We ran r2SCAN meta-GGA on BaMgGaAl2 (space group Imm2) (remark: metallic, and in good metals electrons carry most of the heat) and found that its bulk over shear modulus is 1.27, its longitudinal sound speed is 5.09 km/s, its transverse sound speed is 3.15 km/s, its mean sound speed is 3.48 km/s, its Debye temperature is 357 K and its minimum lattice thermal conductivity is 0.75 W/(m K). When FrEuSb (space group P4/nmm, #129) is calculated with r2SCAN+rVV10 shifted to the HSE06 gap, the refractive index at long wavelengths is 2.53, the electronic permittivity is 6.38, the refractive index at 589 nm is 2.41, the birefringence at long wavelengths is 0.036, the birefringence at 589 nm is 0.129 and the onset of direct absorption at 1 per μm is 1.67 eV. When La₂Zn₃Ge (space group Fmmm, #69) is calculated with r2SCAN meta-GGA, the plasma frequency is 2.32 eV, the rms Fermi velocity is 2.91 ×10⁵ m/s, the resistivity times mean free path is 29.2 ×10⁻¹⁶ Ω m², the lowest plasma frequency is 1.91 eV, the highest plasma frequency is 2.55 eV and the resistivity times mean free path along best axis is 24.4 ×10⁻¹⁶ Ω m². When La₃Mg₃PtAu₂ (space group P-62m, #189) is calculated with r2SCAN meta-GGA, the plasma frequency is 3.62 eV, the rms Fermi velocity is 3.87 ×10⁵ m/s, the resistivity times mean free path is 15.3 ×10⁻¹⁶ Ω m², the lowest plasma frequency is 3.33 eV, the highest plasma frequency is 4.14 eV and the resistivity times mean free path along best axis is 12.3 ×10⁻¹⁶ Ω m². We ran HSE06 hybrid DFT on Co₂PdRhO₆ (space group R3, #146) and found that its calculated least direct gap is 1.92 eV. We ran r2SCAN meta-GGA on Sc₃Sn (space group Pmmn, #59) and found that its electrons outside the atoms per formula unit is 0.02. When Fr₂SiSb₂ (space group Ibam, #72) is calculated with r2SCAN+rVV10, the field gradient Vzz (Fr) is 16.0 ×10²¹ V/m², the field gradient's asymmetry (Fr) is 0.61, the field gradient Vzz (Si) is -0.45 ×10²¹ V/m², the field gradient's asymmetry (Si) is 0.86, the field gradient Vzz (Sb) is -31.4 ×10²¹ V/m² and the field gradient's asymmetry (Sb) is 0.84. When BaVO₃ (space group C222₁, #20) is calculated with r2SCAN+U shifted to the HSE06 gap, the refractive index at 589 nm (along a) is 2.64, the refractive index at 589 nm (along b) is 2.70 and the refractive index at 589 nm (along c) is 2.76. When ZrNb₅C₅ (space group C2/m, #12) is calculated with r2SCAN meta-GGA, the reflectance (450 nm) is 46 %, the reflectance (550 nm) is 53 %, the reflectance (633 nm) is 53 % and the reflectance (650 nm) is 52 %. We ran r2SCAN+rVV10 on LiAu₃TiTe₄ (space group P-43m, #215) and found that its distance to the next valence band is 0.00 eV. When MnRhPtGa (space group I-4m2) is calculated with r2SCAN meta-GGA, the mean Bader basin volume (Mn) is 9.9 Å³, the mean Bader basin volume (Rh) is 16.4 Å³, the mean Bader basin volume (Pt) is 19.0 Å³ and the mean Bader basin volume (Ga) is 11.2 Å³. We ran r2SCAN+rVV10 on Sr2Ca4Bi3F2 (space group I4/mmm) and found that its field gradient Vzz (Sr) is -0.27 ×10²¹ V/m², its field gradient's asymmetry (Sr) is 0.00, its quadrupole coupling size (Sr) is 1.96 MHz, its highest NQR line (Sr) is 0.327 MHz, its field gradient Vzz (Ca) is 1.96 ×10²¹ V/m² and its field gradient's asymmetry (Ca) is 0.00.